Computed values

With DFT (PBEsol), we obtain for Rb<sub>2</sub>SBr<sub>4</sub> (#139) (+4.5% [100]/[001] shear strain) a calculated minimum direct band gap of 1.884 eV.
With r2SCAN+D3(BJ), we obtain for Ti3S2Te4 (P3m1) a density of 5.397 g/cm3, an average distance from each atom to its closest neighbor of 2.608 Å, a lattice constant a of 3.637 Å and a mean radius of the first coordination shell around the titanium site of 2.579 Å.
With DFT (PBEsol), we obtain for Li4UO5 (I4/m) (+1.5% biaxial strain in the (001) plane) a lowest zone-center optical phonon frequency (negative if imaginary) of 151.7 1/cm, an orientationally averaged electronic relative permittivity ε<sub>r</sub>,∞ of 4.277, a n<sub>∞</sub> (orientational average) of 2.068 and a n<sub>e</sub> − n<sub>o</sub> of 0.077.
With DFT (PBEsol), we obtain for MgAg<sub>2</sub>TeSe<sub>4</sub> (#74) a N(E) within ~0.4 eV of E<sub>F</sub> of 0.344 states/eV per atom.
With DFT (PBEsol), we obtain for Mn<sub>2</sub>Fe<sub>2</sub>Pt<sub>3</sub> (#44) (remark: doubtful) a total magnetic moment per atom of 0.05 μB per atom.
Calculations on In<sub>2</sub>B<sub>4</sub>AsPSb<sub>4</sub> (#8) with DFT (r2SCAN) yield a N(E) within ~0.4 eV of E<sub>F</sub> of 0.263 states/eV per atom.
Calculations on Sr<sub>2</sub>HfSnS<sub>6</sub> (#99) with DFT (r2SCAN) yield a N(E) within ~0.2 eV of E<sub>F</sub> of 0.108 states/eV per atom.
Calculations on VBr<sub>3</sub> (#12) (ferromagnetically ordered) with r2SCAN+D3(BJ) yield a largest single-site spin moment (m<sub>max</sub>) of 1.907 μ_B.
With rev-vdW-DF2, we obtain for BaB<sub>2</sub>O<sub>3</sub>F<sub>2</sub> (#157) a directional harmonic mean hole mass ⟨1/m<sub>h</sub>*⟩⁻¹ of 1.913 m_0.
Calculations on Ag<sub>2</sub>CuAlSe<sub>4</sub> (#82) (uniaxial strain ε = +1.2% along [001]) with PET-MAD-S 1.6 (machine-learned potential) yield an average volume per atom of 23.9 A^3/atom.
Calculations on C<sub>8</sub>H<sub>18</sub>N<sub>4</sub>O<sub>6</sub> (#14) with r2SCAN+rVV10 yield a calculated minimum direct band gap of 4.054 eV.
Calculations on CdPb<sub>3</sub>SSe<sub>3</sub> (#71) (Imm2 configuration, 42% heteroatomic pairs) with M06 yield a median optical excitation energy of 3.931 eV.
Calculations on Ga<sub>4</sub>AlSb<sub>2</sub>As<sub>3</sub> (#44) with PET-MAD-S 1.6 (machine-learned potential) yield a G<sub>H</sub> of 35.85 GPa, a VRH Young's modulus of 89.27 GPa, a Poisson's ratio (Voigt–Reuss–Hill average) of 0.245, an empirical Vickers hardness estimate of 5.413 GPa, a longitudinal wave velocity of the polycrystalline aggregate of 4.565 km/s and a S-wave velocity of the polycrystalline material of 2.652 km/s.
Calculations on Pt<sub>2</sub>AgNiSi<sub>4</sub> (#6) with MACE-MPA-0 (machine-learned potential) (remark: without LO-TO splitting) yield a highest phonon wavenumber at q = 0 (without LO–TO splitting) of 363 1/cm.
With HISS, we obtain for Pt<sub>2</sub>NiAgCo<sub>8</sub> (#10) (uniaxial strain ε = +1% along [010]) a calculated band gap of 0.00 eV.
Calculations on Co<sub>3</sub>Ni<sub>2</sub>AgSb<sub>6</sub> (#148) with PET-OMat-S (machine-learned potential) yield a G<sub>H</sub> of 41.83 GPa, a VRH Young's modulus of 110.1 GPa, a C<sub>11</sub> of 146.6 GPa, a C<sub>12</sub> of 81.19 GPa, a C<sub>13</sub> of 68.08 GPa and a C<sub>33</sub> of 173.6 GPa.
With DFT (r2SCAN), we obtain for MnFeIr<sub>2</sub>Co<sub>2</sub>Ga<sub>2</sub> (#115) a total magnetic moment per atom of 1.17 μB per atom.
Calculations on V<sub>3</sub>ZrS<sub>3</sub>Se<sub>5</sub> (#8) with r2SCAN+D3(BJ) yield a N(E) within ~0.4 eV of E<sub>F</sub> of 0.458 states/eV per atom, a spin polarisation near the Fermi level of 77.04 % and a largest single-site spin moment (m<sub>max</sub>) of 1.383 μ_B.
With PET-OMAD-S (machine-learned potential), we obtain for CaPdAl<sub>6</sub> (#123) an average volume per atom of 19.1 A^3/atom.
With r2SCAN+rVV10, we obtain for Ru<sub>8</sub>Ga (#139) (constrained to the Cu<sub>8</sub>Ga lattice) a N(E) within ~0.2 eV of E<sub>F</sub> of 0.658 states/eV per atom.
Calculations on BaSr3O8 (Fmmm) (-2% uniaxial strain along [001]) with hybrid DFT (HSE06) yield a longest Sr bond length in the first coordination shell of 2.627 Å and an average lateral strain of 0.486 %.
With MACE-MPA-0 (machine-learned potential), we obtain for Si<sub>3</sub>NbHf<sub>2</sub>N<sub>6</sub> (#156) (remark: without LO-TO splitting) a highest phonon wavenumber at q = 0 (without LO–TO splitting) of 662 1/cm.
Calculations on LiSc<sub>2</sub>NbO<sub>6</sub> (#14) with hybrid DFT (HSE06) yield a calculated minimum direct band gap of 5.180 eV and a directional harmonic mean hole mass ⟨1/m<sub>h</sub>*⟩⁻¹ of 6.568 m_0.
Calculations on TiZnGa (#194) with DFT (PBEsol) yield a compression modulus of 125 GPa.